[DD-PBE0] O-vacancy defect in a-In-Ga-Zn-O of metal composition In:Ga:Zn = 1:1:4 (atomic), model 2 (156 atoms/cell) (remark: a learned potential made the glass; not checked against measurements; corrected for the glass's own relaxation): long-range migration barrier from the deepest site (charge +2) = 1.61 eV
[DD-PBE0] O-vacancy defect in a-In-Ga-Zn-O of metal composition In:Ga:Zn = 3:2:1 (atomic), model 2 (174 atoms/cell) (remark: a learned potential made the glass; not checked against measurements; the highest saddle's energy is only estimated; corrected for the glass's own relaxation): long-range migration barrier from the deepest site (charge +2) = 1.49 eV
[HSE06 (relaxed in HSE06)] a-In-Ga-O (In:Ga = 1:2) containing an H_i defect, model 7 (180 atoms/cell) (remark: a learned potential made the glass; the activation energy is too high, to judge by measurements): long-range migration barrier from the deepest site (charge +1) = 1.32 eV
[DD-PBE0] a-In-Ga-O (In:Ga = 3:1) containing an H_i defect, model 7 (180 atoms/cell) (remark: a learned potential made the glass; the activation energy is too high, to judge by measurements): long-range migration barrier from the deepest site (charge +1) = 1.27 eV
[DD-PBE0] interstitial H in amorphous Ga-Zn oxide (Ga:Zn = 2:1), 168-atom sample no. 1 (remark: a learned potential made the glass; the activation energy is too high, to judge by measurements): long-range migration barrier from the deepest site (charge +1) = 1.52 eV
[HISS] O-vacancy defect in a-In-Ga-Zn-O of metal composition In:Ga:Zn = 4:2:3 (atomic), sample average (remark: a learned potential made the glass; not checked against measurements): long-range migration barrier from the deepest site (charge +2) = 1.63 eV
[HSE06 (relaxed in HSE06)] a-In-Ga-O (In:Ga = 2:1) containing an H_i defect, model 6 (180 atoms/cell) (remark: a learned potential made the glass; the activation energy is too high, to judge by measurements): long-range migration barrier from the deepest site (charge +1) = 1.48 eV
[HSE06 (relaxed in HSE06)] a-In-Zn-O (In:Zn = 1:1) containing an H_i defect, model 4 (162 atoms/cell) (remark: a learned potential made the glass; the activation energy is too high, to judge by measurements; corrected for the glass's own relaxation): long-range migration barrier from the deepest site (charge +1) = 1.46 eV
[r2SCAN] vacant O site in amorphous Ga–Zn oxide (Ga:Zn = 1:1), model 5 (162 atoms/cell) (remark: a learned potential made the glass; not checked against measurements; a lower path may be missing): long-range migration barrier from the deepest site (charge +2) = 1.69 eV
[HSE06] an O vacancy in amorphous In-Zn oxide (In:Zn = 1:3), 153-atom sample no. 4 (remark: a learned potential made the glass; not checked against measurements): long-range migration barrier from the deepest site (charge +2) = 1.20 eV
[HSE06] a-In-Ga-O (In:Ga = 1:1) containing an H_i defect, model 2 (180 atoms/cell) (remark: a learned potential made the glass; the activation energy is too high, to judge by measurements; the highest saddle's energy is only estimated): long-range migration barrier from the deepest site (charge +1) = 1.38 eV
[HSE06 (relaxed in HSE06)] an O vacancy in amorphous In-Ga-Zn oxide (In:Ga:Zn = 5:1:6), 162-atom sample no. 4 (remark: a learned potential made the glass; not checked against measurements): long-range migration barrier from the deepest site (charge +2) = 1.29 eV
[HSE06 (relaxed in HSE06)] O-vacancy defect in a-In-Ga-Zn-O of metal composition In:Ga:Zn = 1:2:1 (atomic), model 4 (171 atoms/cell) (remark: a learned potential made the glass; not checked against measurements; corrected for the glass's own relaxation): long-range migration barrier from the deepest site (charge +2) = 1.86 eV
[r2SCAN] V_O in low-density a-InGaZnO4 (5.53 g/cm³), model 2 (168 atoms/cell) (remark: a learned potential made the glass; not checked against measurements): long-range migration barrier from the deepest site (charge +2) = 1.66 eV
[DD-PBE0] vacant O site in amorphous In–Zn oxide (In:Zn = 1:5), model 1 (150 atoms/cell) (remark: a learned potential made the glass; not checked against measurements; corrected for the glass's own relaxation): long-range migration barrier from the deepest site (charge +2) = 1.16 eV
[HSE06] H_i in a-In-Ga-Zn-O (In:Ga:Zn = 1:3:2), sample average (remark: a learned potential made the glass; the activation energy is too high, to judge by measurements): long-range migration barrier from the deepest site (charge +1) = 1.38 eV
[DD-PBE0] O-vacancy defect in a-In-Ga-Zn-O of metal composition In:Ga:Zn = 2:3:1 (atomic), sample average (remark: a learned potential made the glass; not checked against measurements): long-range migration barrier from the deepest site (charge +2) = 1.58 eV
[HISS] vacant O site in amorphous Ga–Zn oxide (Ga:Zn = 1:5), model 6 (150 atoms/cell) (remark: a learned potential made the glass; not checked against measurements; corrected for the glass's own relaxation): long-range migration barrier from the deepest site (charge +2) = 1.42 eV
[r2SCAN] O-vacancy defect in a-In-Ga-Zn-O of metal composition In:Ga:Zn = 3:1:2 (atomic), model 2 (168 atoms/cell) (remark: a learned potential made the glass; not checked against measurements): long-range migration barrier from the deepest site (charge +2) = 1.44 eV
[HISS] vacant O site in amorphous Ga–Zn oxide (Ga:Zn = 5:1), model 3 (174 atoms/cell) (remark: a learned potential made the glass; not checked against measurements; the highest saddle's energy is only estimated; corrected for the glass's own relaxation): long-range migration barrier from the deepest site (charge +2) = 1.68 eV
[r2SCAN] an O vacancy in amorphous In-Ga-Zn oxide (In:Ga:Zn = 3:1:1), 168-atom sample no. 2 (remark: a learned potential made the glass; not checked against measurements): long-range migration barrier from the deepest site (charge +2) = 1.69 eV
[DD-PBE0] O-vacancy defect in amorphous Ga2O3, model 4 (180 atoms/cell) (remark: a learned potential made the glass; not checked against measurements; corrected for the glass's own relaxation; a lower path may be missing): long-range migration barrier from the deepest site (charge +2) = 1.72 eV
[HSE06] O-vacancy defect in a-In-Ga-Zn-O of metal composition In:Ga:Zn = 5:1:3 (atomic), model 4 (168 atoms/cell) (remark: a learned potential made the glass; not checked against measurements; corrected for the glass's own relaxation): long-range migration barrier from the deepest site (charge +2) = 1.71 eV
[DD-PBE0] a-In-Sn-O (In:Sn = 9:1) containing an H_i defect, model 5 (153 atoms/cell) (remark: a learned potential made the glass; the activation energy is too high, to judge by measurements): long-range migration barrier from the deepest site (charge +1) = 1.08 eV
[HISS] vacant O site in amorphous In–Zn oxide (In:Zn = 2:1), model 4 (168 atoms/cell) (remark: a learned potential made the glass; not checked against measurements): long-range migration barrier from the deepest site (charge +2) = 1.50 eV
[r2SCAN] H_i in a-In-Ga-Zn-O (In:Ga:Zn = 1:1:2), model 7 (162 atoms/cell) (remark: a learned potential made the glass; the activation energy is too high, to judge by measurements; corrected for the glass's own relaxation): long-range migration barrier from the deepest site (charge +1) = 1.25 eV
[HSE06 (relaxed in HSE06)] a-In-Zn-O (In:Zn = 1:2) containing an H_i defect, model 6 (156 atoms/cell) (remark: a learned potential made the glass; the activation energy is too high, to judge by measurements): long-range migration barrier from the deepest site (charge +1) = 1.36 eV
[DD-PBE0] O-vacancy defect in a-In-Ga-Zn-O of metal composition In:Ga:Zn = 2:1:3 (atomic), model 4 (162 atoms/cell) (remark: a learned potential made the glass; not checked against measurements; corrected for the glass's own relaxation): long-range migration barrier from the deepest site (charge +2) = 1.70 eV
[r2SCAN] an O vacancy in amorphous In-Ga-Zn oxide (In:Ga:Zn = 10:1:1), 177-atom sample no. 2 (remark: a learned potential made the glass; not checked against measurements): long-range migration barrier from the deepest site (charge +2) = 1.23 eV
[HSE06 (relaxed in HSE06)] H_i in amorphous In2O3, model 7 (180 atoms/cell) (remark: a learned potential made the glass; the activation energy is too high, to judge by measurements): long-range migration barrier from the deepest site (charge +1) = 1.28 eV
[HSE06 (relaxed in HSE06)] O-vacancy defect in a-In-Ga-Zn-O of metal composition In:Ga:Zn = 2:1:2 (atomic), model 3 (161 atoms/cell) (remark: a learned potential made the glass; not checked against measurements): long-range migration barrier from the deepest site (charge +2) = 1.35 eV
[DD-PBE0] H_i in a-In-Ga-Zn-O (In:Ga:Zn = 1:3:6), model 3 (154 atoms/cell) (remark: a learned potential made the glass; the activation energy is too high, to judge by measurements): long-range migration barrier from the deepest site (charge +1) = 1.32 eV